First-principles data

Within r2SCAN+rVV10, Cs$_{2}$RbInAs$_{2}$ [Ibam] is found to have an electrons per atom (filled shells, In 5p) of 1.8, an electrons per atom (filled shells, As 4s) of 1.7, a band centre from the valence band top (filled shells, As 4s) of -9.38 eV, an electrons per atom (filled shells, As 4p) of 4.3 and a band centre from the valence band top (filled shells, As 4p) of -1.09 eV.
ZrAu3 [Pmmn] was studied in r2SCAN, where its electrons per atom (filled shells, Zr 4d) equals 3.1, its band centre from the Fermi level (filled shells, Zr 4d) equals -3.00 eV, its electrons per atom (filled shells, Au 5d) equals 9.6 and its band centre from the Fermi level (filled shells, Au 5d) equals -5.01 eV.
Within r2SCAN, Ca$_{2}$Ta$_{2}$O$_{7}$ (calcium pyrotantalate) [C2/m] is found to have an electrons per atom (filled shells, Ta 5d) of 2.4, a band centre from the valence band top (filled shells, Ta 5d) of -2.81 eV, an electrons per atom (filled shells, O 2p) of 5.0 and a band centre from the valence band top (filled shells, O 2p) of -1.60 eV.
Within r2SCAN, YRh$_{2}$Ge [I4/mmm] is found to have an electrons per atom (filled shells, Y 4d) of 2.2, a band centre from the Fermi level (filled shells, Y 4d) of -3.21 eV, an electrons per atom (filled shells, Rh 4d) of 8.4, a band centre from the Fermi level (filled shells, Rh 4d) of -2.65 eV, an electrons per atom (filled shells, Ge 4s) of 1.4 and a band centre from the Fermi level (filled shells, Ge 4s) of -9.37 eV.
α-TiAu was studied in r2SCAN, where its electrons per atom (filled shells, Ti 3d) equals 2.9, its band centre from the Fermi level (filled shells, Ti 3d) equals -1.57 eV, its electrons per atom (filled shells, Au 5d) equals 9.6 and its band centre from the Fermi level (filled shells, Au 5d) equals -5.19 eV.
Y$_{2}$AgSi$_{3}$ [Fmmm] was studied in r2SCAN, where its electrons per atom (filled shells, Y 4d) equals 2.2, its band centre from the Fermi level (filled shells, Y 4d) equals -2.59 eV, its electrons per atom (filled shells, Ag 4d) equals 9.7, its band centre from the Fermi level (filled shells, Ag 4d) equals -6.38 eV, its electrons per atom (filled shells, Si 3p) equals 3.1 and its band centre from the Fermi level (filled shells, Si 3p) equals -3.86 eV.
Cs$_{2}$Pa$_{3}$PuO$_{12}$ [R$\bar{3}$m] was studied in r2SCAN, where its electrons per atom (filled shells, Pu 6d) equals 1.6, its band centre from the valence band top (filled shells, Pu 6d) equals -3.36 eV, its electrons per atom (filled shells, Pu 5f) equals 4.7, its band centre from the valence band top (filled shells, Pu 5f) equals -1.88 eV, its electrons per atom (filled shells, O 2p) equals 4.5 and its band centre from the valence band top (filled shells, O 2p) equals -1.94 eV.
Ir2ZnIn [P4/mmm] was studied in r2SCAN, where its electrons per atom (filled shells, In 5p) equals 2.3 and its band centre from the Fermi level (filled shells, In 5p) equals -4.55 eV.
Within r2SCAN+U, Sr$_{2}$MnGe$_{2}$O$_{7}$ [P$\bar{4}$2$_{1}$m] is found to have an electrons per atom (filled shells, O 2p) of 5.1 and a band centre from the valence band top (filled shells, O 2p) of -3.23 eV.
Within r2SCAN, Zr$_{2}$ZnAs [P2$_{1}$/m] is found to have an electrons per atom (filled shells, As 4p) of 3.9 and a band centre from the Fermi level (filled shells, As 4p) of -4.18 eV.
Within r2SCAN, La$_{2}$PdScO$_{6}$ [C2/m] is found to have an electrons per atom (filled shells, La 5d) of 1.1, a band centre from the valence band top (filled shells, La 5d) of -3.60 eV, an electrons per atom (filled shells, La 4f) of 0.2, a band centre from the valence band top (filled shells, La 4f) of -2.73 eV, an electrons per atom (filled shells, Pd 4d) of 8.1 and a band centre from the valence band top (filled shells, Pd 4d) of -3.44 eV.
MnCr2IrO8 [Cmmm] was studied in r2SCAN+U, where its electrons per atom (filled shells, Mn 3d) equals 4.7, its band centre from the Fermi level (filled shells, Mn 3d) equals -4.90 eV, its electrons per atom (filled shells, Cr 3d) equals 4.0, its band centre from the Fermi level (filled shells, Cr 3d) equals -3.08 eV, its electrons per atom (filled shells, Ir 5d) equals 6.4 and its band centre from the Fermi level (filled shells, Ir 5d) equals -3.96 eV.
D022 VPt$_{3}$ [I4/mmm] was studied in r2SCAN, where its electrons per atom (filled shells, V 3d) equals 3.8, its band centre from the Fermi level (filled shells, V 3d) equals -2.17 eV, its electrons per atom (filled shells, Pt 5d) equals 8.9 and its band centre from the Fermi level (filled shells, Pt 5d) equals -3.72 eV.
Ni$_{9}$Zn$_{2}$Sn [P4/mmm] was studied in r2SCAN, where its electrons per atom (filled shells, Sn 5p) equals 3.0 and its band centre from the Fermi level (filled shells, Sn 5p) equals -4.63 eV.
Within r2SCAN+U, mullite-type Mn2O5Y is found to have an electrons per atom (filled shells, Y 4d) of 1.1, a band centre from the valence band top (filled shells, Y 4d) of -3.60 eV, an electrons per atom (filled shells, Mn 3d) of 4.8, a band centre from the valence band top (filled shells, Mn 3d) of -3.83 eV, an electrons per atom (filled shells, O 2p) of 5.0 and a band centre from the valence band top (filled shells, O 2p) of -3.18 eV.
Within r2SCAN, Au$_{5}$InSb$_{2}$ [P2$_{1}$/m] is found to have an electrons per atom (filled shells, Sb 5s) of 1.8, a band centre from the Fermi level (filled shells, Sb 5s) of -9.42 eV, an electrons per atom (filled shells, Sb 5p) of 3.4 and a band centre from the Fermi level (filled shells, Sb 5p) of -3.74 eV.
Within r2SCAN+rVV10, BaLaAgS3 [Pnma] is found to have an electrons per atom (filled shells, Ag 4d) of 9.8, a band centre from the valence band top (filled shells, Ag 4d) of -3.54 eV, an electrons per atom (filled shells, Ba 5p) of 6.0, a band centre from the valence band top (filled shells, Ba 5p) of -12.26 eV, an electrons per atom (filled shells, La 5d) of 1.9 and an electrons per atom (filled shells, La 4f) of 0.2.
Within r2SCAN, Ni7Pd2As2 [P-1] is found to have an electrons per atom (filled shells, As 4p) of 3.7 and a band centre from the Fermi level (filled shells, As 4p) of -5.58 eV.
C$_{8}$H$_{10}$FNO$_{4}$ [C2] was studied in r2SCAN+rVV10, where its electrons per atom (filled shells, N 2p) equals 3.9, its band centre from the valence band top (filled shells, N 2p) equals -6.90 eV, its electrons per atom (filled shells, F 2p) equals 5.3 and its band centre from the valence band top (filled shells, F 2p) equals -4.31 eV.
K$_{4}$P$_{2}$O$_{6}$·4H$_{2}$O [Cc] was studied in r2SCAN, where its electrons per atom (filled shells, O 2p) equals 5.1 and its band centre from the valence band top (filled shells, O 2p) equals -3.14 eV.
Within r2SCAN, LaPtGaAl$_{2}$ [I4mm] is found to have an electrons per atom (filled shells, La 5d) of 2.1, a band centre from the Fermi level (filled shells, La 5d) of -2.31 eV, an electrons per atom (filled shells, La 4f) of 0.2, a band centre from the Fermi level (filled shells, La 4f) of -1.65 eV, an electrons per atom (filled shells, Pt 5d) of 9.0 and a band centre from the Fermi level (filled shells, Pt 5d) of -3.86 eV.
MgNi$_{3}$In$_{2}$ [P6/mmm] was studied in r2SCAN, where its electrons per atom (filled shells, Ni 3d) equals 9.0, its band centre from the Fermi level (filled shells, Ni 3d) equals -1.63 eV, its electrons per atom (filled shells, In 5s) equals 1.2, its band centre from the Fermi level (filled shells, In 5s) equals -5.97 eV, its electrons per atom (filled shells, In 5p) equals 2.5 and its band centre from the Fermi level (filled shells, In 5p) equals -3.31 eV.
Within r2SCAN, K2UGeO6 [P42/m] is found to have an electrons per atom (filled shells, Ge 4s) of 0.6, a band centre from the valence band top (filled shells, Ge 4s) of -6.48 eV, an electrons per atom (filled shells, Ge 4p) of 1.0, a band centre from the valence band top (filled shells, Ge 4p) of -3.43 eV, an electrons per atom (filled shells, O 2p) of 4.8 and a band centre from the valence band top (filled shells, O 2p) of -1.96 eV.
Within r2SCAN, Mg$_{2}$Ta$_{2}$Ir$_{3}$ [R$\bar{3}$m] is found to have an electrons per atom (filled shells, Ta 5d) of 3.9, a band centre from the Fermi level (filled shells, Ta 5d) of -3.52 eV, an electrons per atom (filled shells, Ir 5d) of 8.1 and a band centre from the Fermi level (filled shells, Ir 5d) of -3.49 eV.